Relaxed structures from a DFT study of a neutral In atom on Ge's site in clean Ge(001)-2×1, strained by −3.0% in its plane

They can include metastable forms and reference structures, such as a clean host or a free molecule. Learned potentials proposed many of the starting structures, and made any amorphous part.

A slab (Ge111H16In), relaxed in r2SCAN+rVV10 with the first 32 atoms held:
128
Lattice="10.975 0 0 0 10.975 0 0 0 32.5" pbc="T T F"
H 3.304 0.56 6
H 8.791 0.56 6
H 4.928 2.184 6
H 10.415 2.184 6
H 0.56 3.304 6
H 6.047 3.304 6
H 2.184 4.928 6
H 7.671 4.928 6
H 3.304 6.047 6
H 8.791 6.047 6
H 4.928 7.671 6
H 10.415 7.671 6
H 0.56 8.791 6
H 6.047 8.791 6
H 2.184 10.415 6
H 7.671 10.415 6
Ge 4.116 1.372 7.026
Ge 9.603 1.372 7.026
Ge 1.372 4.116 7.026
Ge 6.859 4.116 7.026
Ge 4.116 6.859 7.026
Ge 9.603 6.859 7.026
Ge 1.372 9.603 7.026
Ge 6.859 9.603 7.026
Ge 0 0 8.47
Ge 5.487 0 8.47
Ge 2.744 2.744 8.47
Ge 8.231 2.744 8.47
Ge 0 5.487 8.47
Ge 5.487 5.487 8.47
Ge 2.744 8.231 8.47
Ge 8.231 8.231 8.47
Ge 1.371 1.371 9.905
Ge 6.857 1.377 9.909
Ge 4.12 4.113 9.908
Ge 9.598 4.118 9.902
Ge 1.373 6.861 9.911
Ge 6.862 6.854 9.902
Ge 4.115 9.602 9.905
Ge 9.604 9.604 9.911
Ge 10.966 2.742 11.34
Ge 5.486 8.221 11.34
Ge 2.743 10.973 11.35
Ge 8.233 0.01 11.352
Ge 5.486 2.742 11.365
Ge 2.754 5.49 11.352
Ge 8.232 5.488 11.354
Ge 0.001 8.233 11.361
Ge 4.107 1.362 12.801
Ge 9.605 1.381 12.802
Ge 1.368 4.112 12.766
Ge 6.864 4.12 12.802
Ge 4.126 6.86 12.803
Ge 9.602 6.859 12.801
Ge 1.377 9.608 12.804
Ge 6.855 9.598 12.766
Ge 2.715 2.741 14.227
Ge 0.013 5.475 14.228
Ge 8.224 8.251 14.228
Ge 5.479 10.939 14.229
Ge 0.008 0.013 14.257
Ge 8.234 2.751 14.26
Ge 5.501 5.495 14.262
Ge 2.751 8.234 14.254
Ge 6.839 1.345 15.646
Ge 4.1 4.095 15.648
Ge 1.372 1.379 15.721
Ge 9.62 4.133 15.691
Ge 1.372 6.854 15.676
Ge 6.883 6.885 15.692
Ge 4.113 9.597 15.721
Ge 9.606 9.608 15.679
Ge 8.224 0.007 17.119
Ge 5.448 2.696 17.06
Ge 2.751 5.476 17.115
Ge 8.285 5.542 17.123
Ge 0.02 8.248 17.13
Ge 10.963 2.751 17.182
Ge 5.492 8.222 17.182
Ge 2.735 10.969 17.19
Ge 9.579 1.348 18.603
Ge 4.133 1.382 18.578
Ge 1.392 4.138 18.592
In 6.843 4.104 18.626
Ge 4.087 6.834 18.596
Ge 9.646 6.895 18.579
Ge 1.352 9.592 18.606
Ge 6.88 9.625 18.593
Ge 2.765 2.761 20.037
Ge 8.241 8.236 20.038
Ge 5.549 0.059 20.051
Ge 0.052 5.535 20.052
Ge 2.727 8.214 20.055
Ge 10.911 10.921 20.071
Ge 8.284 2.664 20.17
Ge 5.349 5.489 20.169
Ge 1.36 1.358 21.397
Ge 6.826 6.865 21.431
Ge 4.162 9.603 21.397
Ge 9.686 4.107 21.452
Ge 6.889 1.36 21.632
Ge 4.033 4.102 21.633
Ge 1.387 6.881 21.591
Ge 9.553 9.573 21.595
Ge 8.232 5.47 22.818
Ge 2.751 10.954 22.804
Ge 0.074 2.742 22.92
Ge 5.519 8.268 22.903
Ge 5.468 2.74 23.069
Ge 2.705 5.5 23.129
Ge 10.958 8.228 23.073
Ge 8.216 10.949 23.129
Ge 4.09 1.253 24.414
Ge 6.811 4.249 24.426
Ge 9.578 6.741 24.432
Ge 1.332 9.746 24.419
Ge 9.765 1.302 24.469
Ge 4.27 6.809 24.467
Ge 1.199 4.246 24.578
Ge 6.682 9.713 24.562
Ge 2.004 2.105 25.295
Ge 8.915 3.418 25.268
Ge 7.48 7.565 25.303
Ge 3.438 8.926 25.278
Ge 0.393 0.348 26.132
Ge 5.861 5.828 26.126
Ge 10.487 5.161 26.156
Ge 5.022 10.676 26.158

A slab (Ge111H16In), relaxed in r2SCAN+rVV10 with the first 32 atoms held:
128
Lattice="10.975 0 0 0 10.975 0 0 0 32.5" pbc="T T F"
H 3.304 0.56 6
H 8.791 0.56 6
H 4.928 2.184 6
H 10.415 2.184 6
H 0.56 3.304 6
H 6.047 3.304 6
H 2.184 4.928 6
H 7.671 4.928 6
H 3.304 6.047 6
H 8.791 6.047 6
H 4.928 7.671 6
H 10.415 7.671 6
H 0.56 8.791 6
H 6.047 8.791 6
H 2.184 10.415 6
H 7.671 10.415 6
Ge 4.116 1.372 7.026
Ge 9.603 1.372 7.026
Ge 1.372 4.116 7.026
Ge 6.859 4.116 7.026
Ge 4.116 6.859 7.026
Ge 9.603 6.859 7.026
Ge 1.372 9.603 7.026
Ge 6.859 9.603 7.026
Ge 0 0 8.47
Ge 5.487 0 8.47
Ge 2.744 2.744 8.47
Ge 8.231 2.744 8.47
Ge 0 5.487 8.47
Ge 5.487 5.487 8.47
Ge 2.744 8.231 8.47
Ge 8.231 8.231 8.47
Ge 1.372 1.372 9.912
Ge 6.863 1.353 9.902
Ge 4.115 4.115 9.916
Ge 9.622 4.111 9.895
Ge 1.353 6.863 9.902
Ge 6.86 6.86 9.91
Ge 4.111 9.622 9.895
Ge 9.603 9.603 9.917
Ge 5.498 2.721 11.348
Ge 2.721 5.498 11.348
Ge 8.255 5.477 11.336
Ge 5.477 8.255 11.336
Ge 2.745 0.004 11.369
Ge 0.004 2.745 11.369
Ge 10.97 8.23 11.381
Ge 8.23 10.97 11.381
Ge 6.912 4.072 12.728
Ge 4.072 6.912 12.728
Ge 4.111 1.378 12.819
Ge 9.616 1.368 12.816
Ge 1.378 4.111 12.819
Ge 9.587 6.854 12.82
Ge 1.368 9.616 12.816
Ge 6.854 9.587 12.82
Ge 0.004 0.004 14.283
Ge 2.719 2.719 14.292
Ge 8.244 2.753 14.262
In 5.494 5.495 14.29
Ge 10.97 5.483 14.265
Ge 2.753 8.244 14.262
Ge 8.232 8.232 14.295
Ge 5.483 10.971 14.265
Ge 1.358 1.357 15.739
Ge 6.855 1.384 15.69
Ge 9.599 4.128 15.734
Ge 1.383 6.855 15.69
Ge 4.128 9.599 15.734
Ge 9.609 9.609 15.697
Ge 4.054 4.054 15.771
Ge 6.913 6.912 15.821
Ge 8.224 0.005 17.141
Ge 0.004 8.225 17.141
Ge 5.47 2.716 17.173
Ge 10.972 2.751 17.202
Ge 2.715 5.47 17.172
Ge 8.263 5.507 17.237
Ge 5.507 8.262 17.237
Ge 2.752 10.972 17.202
Ge 4.142 1.368 18.649
Ge 9.575 1.358 18.612
Ge 1.368 4.142 18.65
Ge 6.84 4.094 18.609
Ge 4.094 6.84 18.607
Ge 1.358 9.575 18.612
Ge 9.654 6.879 18.651
Ge 6.879 9.654 18.651
Ge 5.505 0.019 20.116
Ge 8.174 2.695 20.079
Ge 2.795 2.795 20.079
Ge 0.019 5.505 20.115
Ge 5.471 5.472 20.061
Ge 2.696 8.173 20.078
Ge 8.289 8.289 20.081
Ge 10.958 10.958 20.056
Ge 1.384 1.387 21.417
Ge 9.571 4.098 21.44
Ge 6.875 6.878 21.418
Ge 4.095 9.574 21.439
Ge 6.84 1.362 21.631
Ge 4.144 4.142 21.609
Ge 1.363 6.838 21.63
Ge 9.634 9.633 21.611
Ge 2.734 0 22.855
Ge 10.973 2.74 22.856
Ge 8.217 5.49 22.866
Ge 5.487 8.221 22.867
Ge 8.238 0.003 23.098
Ge 5.488 2.755 23.105
Ge 2.757 5.486 23.105
Ge 0.004 8.236 23.097
Ge 3.967 1.417 24.462
Ge 9.563 1.517 24.475
Ge 1.425 3.963 24.466
Ge 7.001 4.074 24.487
Ge 9.458 6.908 24.465
Ge 4.078 6.998 24.486
Ge 6.917 9.453 24.468
Ge 1.517 9.558 24.476
Ge 0.697 0.693 25.295
Ge 10.29 4.798 25.279
Ge 6.188 6.183 25.312
Ge 4.802 10.28 25.274
Ge 2.374 2.367 26.14
Ge 8.62 3.126 26.137
Ge 7.87 7.863 26.146
Ge 3.127 8.614 26.138

A slab (Ge111H16In), relaxed in r2SCAN+rVV10 with the first 32 atoms held:
128
Lattice="10.975 0 0 0 10.975 0 0 0 32.5" pbc="T T F"
H 3.304 0.56 6
H 8.791 0.56 6
H 4.928 2.184 6
H 10.415 2.184 6
H 0.56 3.304 6
H 6.047 3.304 6
H 2.184 4.928 6
H 7.671 4.928 6
H 3.304 6.047 6
H 8.791 6.047 6
H 4.928 7.671 6
H 10.415 7.671 6
H 0.56 8.791 6
H 6.047 8.791 6
H 2.184 10.415 6
H 7.671 10.415 6
Ge 4.116 1.372 7.026
Ge 9.603 1.372 7.026
Ge 1.372 4.116 7.026
Ge 6.859 4.116 7.026
Ge 4.116 6.859 7.026
Ge 9.603 6.859 7.026
Ge 1.372 9.603 7.026
Ge 6.859 9.603 7.026
Ge 0 0 8.47
Ge 5.487 0 8.47
Ge 2.744 2.744 8.47
Ge 8.231 2.744 8.47
Ge 0 5.487 8.47
Ge 5.487 5.487 8.47
Ge 2.744 8.231 8.47
Ge 8.231 8.231 8.47
Ge 1.372 1.372 9.912
Ge 6.864 1.353 9.902
Ge 4.115 4.115 9.916
Ge 9.622 4.111 9.895
Ge 1.354 6.864 9.902
Ge 6.86 6.86 9.91
Ge 4.111 9.622 9.895
Ge 9.602 9.602 9.918
Ge 5.498 2.72 11.348
Ge 2.721 5.498 11.348
Ge 8.255 5.477 11.336
Ge 5.477 8.255 11.336
Ge 2.745 0.004 11.369
Ge 0.004 2.745 11.369
Ge 10.97 8.229 11.381
Ge 8.229 10.97 11.381
Ge 6.911 4.073 12.728
Ge 4.072 6.911 12.728
Ge 4.112 1.377 12.819
Ge 9.616 1.368 12.816
Ge 1.377 4.112 12.819
Ge 9.587 6.854 12.82
Ge 1.368 9.616 12.816
Ge 6.854 9.587 12.82
Ge 0.011 0.011 14.284
Ge 2.725 2.725 14.291
Ge 8.238 2.747 14.26
In 5.504 5.504 14.291
Ge 10.964 5.477 14.266
Ge 2.747 8.238 14.26
Ge 8.238 8.238 14.294
Ge 5.477 10.964 14.266
Ge 1.367 1.366 15.74
Ge 6.848 1.378 15.691
Ge 9.591 4.12 15.734
Ge 1.377 6.849 15.691
Ge 4.12 9.591 15.734
Ge 9.615 9.616 15.695
Ge 4.061 4.062 15.768
Ge 6.923 6.922 15.822
Ge 8.224 0.005 17.14
Ge 0.003 8.225 17.14
Ge 5.467 2.716 17.172
Ge 10.972 2.751 17.203
Ge 2.716 5.469 17.171
Ge 8.263 5.505 17.237
Ge 5.506 8.262 17.237
Ge 2.751 10.971 17.203
Ge 9.579 1.353 18.613
Ge 1.364 4.146 18.65
Ge 6.834 4.097 18.607
Ge 4.098 6.834 18.608
Ge 1.352 9.579 18.612
Ge 6.875 9.659 18.65
Ge 4.145 1.363 18.651
Ge 9.659 6.874 18.651
Ge 5.543 0.056 20.129
Ge 8.209 2.731 20.065
Ge 2.757 2.758 20.067
Ge 5.434 5.433 20.074
Ge 0.057 5.542 20.128
Ge 2.73 8.209 20.065
Ge 8.252 8.253 20.065
Ge 10.922 10.921 20.07
Ge 1.349 1.355 21.421
Ge 9.603 4.132 21.437
Ge 6.84 6.846 21.416
Ge 4.127 9.608 21.437
Ge 6.891 1.413 21.631
Ge 4.092 4.089 21.61
Ge 1.415 6.889 21.631
Ge 9.581 9.579 21.61
Ge 2.736 0 22.856
Ge 10.966 2.74 22.858
Ge 8.216 5.492 22.863
Ge 5.483 8.22 22.864
Ge 8.239 0 23.099
Ge 5.488 2.755 23.106
Ge 2.757 5.484 23.106
Ge 0.004 8.236 23.098
Ge 4.165 1.222 24.465
Ge 9.755 1.317 24.48
Ge 1.227 4.155 24.462
Ge 6.812 4.267 24.486
Ge 9.655 6.711 24.465
Ge 4.274 6.8 24.49
Ge 6.716 9.644 24.462
Ge 1.329 9.749 24.475
Ge 2.056 2.048 25.287
Ge 8.928 3.432 25.286
Ge 7.547 7.539 25.291
Ge 3.441 8.917 25.287
Ge 0.386 0.375 26.148
Ge 10.603 5.107 26.131
Ge 5.115 10.594 26.131
Ge 5.879 5.868 26.165
